First-principles data

| crystal | case | method | result |
|---|---|---|---|
| the second transition state in the aqueous cleavage of the Si-Ge bond of SiF3-GeH3 (a cluster model of SiGe) by HF2⁻ | 3 further explicit waters, etchant at 1 mol/L, associative path; at this point: Si-F forms and H transfer | ωB97M-V/SMD//B3LYP-D4 | WBI of the Si–Ge bond to the leaving group 0.85; partial charge on the central Si from IAO population analysis 1.72 e; IAO partial charge of the leaving germanium atom 0.09 e; WBI of the forming Si–F bond 0.15 |
| TS1 for Si–Ge cleavage by HF in the SiGe cluster model Si(GeH3)F2-GeH3 in aqueous solution | 3 further explicit waters, etchant at 1 mol/L, associative path; at this point: Si-F forms and H transfer | ωB97M-V/SMD//B3LYP-D4 | WBI of the Si–Ge bond to the leaving group 0.94; partial charge on the central Si from IAO population analysis 1.21 e; IAO partial charge of the leaving germanium atom 0.20 e; WBI of the forming Si–F bond 0.14 |
| aqueous Si(SiH3)2(OH)-GeH3 | before any attack on the bond shown by the dash | ωB97M-V/SMD//B3LYP-D4 | WBI of the Si–Ge bond to the leaving group 0.94; partial charge on the central Si from IAO population analysis 0.56 e; IAO partial charge of the leaving germanium atom 0.20 e; orbital energy of the HOMO -9.168 eV; LUMO energy (may be a diffuse state) 0.744 eV |
| second transition state for Si–Ge bond cleavage by aqueous F⁻ in the SiGe cluster model SiH(OH)2-GeH3 | 3 further explicit waters, etchant at 1 mol/L, associative path; at this point: Si-Ge breaks | ωB97M-V/SMD//B3LYP-D4 | WBI of the Si–Ge bond to the leaving group 0.34; partial charge on the central Si from IAO population analysis 1.60 e; IAO partial charge of the leaving germanium atom -0.29 e |